Simulation summary

a-Ga-Zn-O (cation ratio Ga:Zn = 1:2), Zn atom (neighbours O at 1.92, 1.92 and 2.05 Å; H at 1.63 Å; nearest metal Zn at 2.60 Å; 1.63 Å from the defect) at an O vacancy holding one H (charge -1; as H on metal; the missing O was bonded to 4 Zn; nearest metals Zn at 1.6 Å, Zn at 1.8 Å, Zn at 1.9 Å, Zn at 2.1 Å and Zn at 2.9 Å) by r²SCAN (remark: such values missed their lab check; a learned potential made the glass; it may ionize in a larger cell; metals trap two of the electrons, and in HSE06 such forms are almost never as stable as charge +1) => quadrupole coupling C_Q of ⁶⁷Zn 31.9 MHz, field-gradient asymmetry η 0.39
reduced-density amorphous InGaZnO$_4$ (ρ = 5.53 g cm⁻³), Zn atom (neighbours O at 1.89 and 1.98 Å; H at 1.69 and 1.73 Å; nearest metal Zn at 2.95 Å; 1.69 Å from the defect) at an O vacancy holding two H (charge 0; as two H on metals; the missing O was bonded to 1 Ga and 2 Zn; nearest metals Zn at 1.7 Å, Ga at 2.2 Å, Zn at 2.6 Å, Zn at 3.3 Å and Ga at 3.7 Å) by r²SCAN (remark: such values missed their lab check; a learned potential made the glass; includes a lasting rearrangement of the glass) => quadrupole coupling C_Q of ⁶⁷Zn 16.5 MHz, field-gradient asymmetry η 0.57
amorphous In-Ga-Zn oxide (In:Ga:Zn = 1:1:4), Zn atom (bonded to 4 O; 2.58 Å from the defect) at interstitial H (charge +1; as a hydroxyl; nearest metals Ga at 2.5 Å, Zn at 2.5 Å, Zn at 2.6 Å, Zn at 2.7 Å and In at 2.8 Å) by LAK on r2SCAN geometries (remark: such values missed their lab check; a learned potential made the glass) => quadrupole coupling C_Q of ⁶⁷Zn -23.8 MHz
amorphous In-Ga-Zn-O (In:Ga:Zn = 1:1:2), Zn atom (bonded to 5 O at 1.93 to 2.15 Å), pristine, quenched model 6 by HSE06 on r2SCAN geometries (remark: such values missed their lab check; a learned potential made the glass) => quadrupole coupling C_Q of ⁶⁷Zn -10.7 MHz
amorphous In-Ga-Zn oxide (In:Ga:Zn = 1:3:6), Zn atom (bonded to 4 O; 3.79 Å from the defect) at interstitial H (charge -1; as H on metal; nearest metals Ga at 1.6 Å, Zn at 2.1 Å, In at 2.7 Å, Zn at 3.2 Å and Ga at 3.3 Å) by LAK on r2SCAN geometries (remark: such values missed their lab check; a learned potential made the glass; usually not the lowest form at this charge; includes a lasting rearrangement of the glass) => quadrupole coupling C_Q of ⁶⁷Zn 23.7 MHz
amorphous In-Zn oxide (In:Zn = 1:3), Zn atom (bonded to 4 O; 2.77 Å from the defect) at interstitial H (charge -1; as H on metal; nearest metals Zn at 1.7 Å, Zn at 1.7 Å, Zn at 2.5 Å, Zn at 2.7 Å and Zn at 2.8 Å) by r²SCAN (remark: such values missed their lab check; a learned potential made the glass; usually not the lowest form at this charge) => quadrupole coupling C_Q of ⁶⁷Zn 30.5 MHz, field-gradient asymmetry η 0.75
amorphous In-Ga-Zn-O (In:Ga:Zn = 4:2:3), Zn atom (bonded to 4 O at 1.89 to 2.05 Å), pristine, quenched model 3 by r2SCAN with semicore states (remark: such values missed their lab check; a learned potential made the glass) => quadrupole coupling C_Q of ⁶⁷Zn -19.9 MHz